| formula | space group | method | result |
|---|---|---|---|
| Co2Ni2PdSi10 | Imm2 | r²SCAN | mean distance from Pd to its 8 nearest neighbours 2.446 Å |
| NiPd$_{5}$Sn$_{8}$ intermetallic | P1, No. 1 | r²SCAN | mean distance from Pd to its 8 nearest neighbours 2.780 Å |
| La$_{2}$Pt$_{2}$NiPd$_{7}$ intermetallic | C2/m, No. 12 | r²SCAN | mean distance from Pd to its 8 nearest neighbours 2.735 Å; mean distance from Ni to its 8 nearest neighbours 2.611 Å |
| AgPdAu$_{2}$Sn$_{16}$ intermetallic | P2, No. 3 | r²SCAN | mean distance from Pd to its 8 nearest neighbours 2.813 Å; mean distance from Ag to its 8 nearest neighbours 2.914 Å |
| nickel palladium selenide (Ni$_{3}$Pd$_{5}$Se$_{8}$) | C2/m, No. 12 | r²SCAN | mean distance from Pd to its 8 nearest neighbours 2.705 Å; mean distance from Ni to its 8 nearest neighbours 2.609 Å |
| cobalt nickel palladium silicide (Co$_{2}$NiPd$_{2}$Si$_{10}$) | Immm, No. 71 | r²SCAN | mean distance from Pd to its 8 nearest neighbours 2.466 Å |